Calculated properties

When the neutral Cu<sub>Sn</sub> defect in tin copper oxide SnCuO<sub>2</sub> [P4mm] (periodic cell with 32 atoms) is calculated with PBE+D3(BJ) (remark: doubtful: the average over energy may be far from the value at the Fermi level itself, and can even change the other way), the near-Fermi-level density of states (DOS, window half-width ≈ 0.4 eV) is 0.445 states/eV per atom.

We ran PBE on intermetallic LaIn<sub>3</sub> [R-3m] and found that its near-Fermi-level density of states (DOS, window half-width ≈ 0.4 eV) is 0.513 states/eV per atom.

When the neutral V<sub>Al</sub> defect (next to 9 Al and 3 Cd) in intermetallic CdAl<sub>4</sub> [R-3m] (periodic cell with 35 atoms) is calculated with r2SCAN (remark: doubtful), the near-Fermi-level density of states (DOS, window half-width ≈ 0.4 eV) is 0.356 states/eV per atom.

When a neutral Se-on-Te antisite in TiSeTe [P-3m1] (under +1% of biaxial strain in the (0001) plane (on the ordered crystal's own axes), 24-atom cell) is calculated with PBE+D3(BJ), the near-Fermi-level density of states (DOS, window half-width ≈ 0.4 eV) is 0.620 states/eV per atom.

We ran r2SCAN on the neutral V<sub>O</sub> defect (next to 2 Nb) in strontium niobium titanium oxide Sr<sub>2</sub>NbTiO<sub>6</sub> [P4/mmm] (periodic cell with 30 atoms) and found that its near-Fermi-level density of states (DOS, window half-width ≈ 0.4 eV) is 0.267 states/eV per atom.

We ran vdW-DF2 on P substituting for Te in Hf2SSe2Te [P3m1] (1 in 4) (remark: doubtful) and found that its near-Fermi-level density of states (DOS, window half-width ≈ 0.4 eV) is 0.164 states/eV per atom.

We ran WC on B2 AlNi and found that its near-Fermi-level density of states (DOS, window half-width ≈ 0.4 eV) is 0.425 states/eV per atom.

We ran PBEsol on B82-Zr2Al [P63/mmc] and found that its near-Fermi-level density of states (DOS, window half-width ≈ 0.4 eV) is 0.919 states/eV per atom.

When CoAg2Al3 [P3m1] is calculated with SCAN, the near-Fermi-level density of states (DOS, window half-width ≈ 0.4 eV) is 0.388 states/eV per atom, the spin polarization around the Fermi energy is -24.88 % and the maximum atom-resolved spin moment is 1.046 μ_B.

When Ni substituting for Co (site 2 of 2) in NbCo2 [R-3m] (under +0.5% of biaxial strain in the (111) plane, 25% Ni) is calculated with PBEsol, the near-Fermi-level density of states (DOS, window half-width ≈ 0.4 eV) is 1.493 states/eV per atom.

When the As<sub>Ge</sub> defect (site 2 of 3) in C<sub>2</sub>Ge<sub>3</sub>Si<sub>5</sub> [Cm] (substitution level 1/9) is calculated with r2SCAN, the near-Fermi-level density of states (DOS, window half-width ≈ 0.4 eV) is 0.111 states/eV per atom.

We ran rSCAN on beta-LiAl [Fd-3m] and found that its near-Fermi-level density of states (DOS, window half-width ≈ 0.4 eV) is 0.135 states/eV per atom.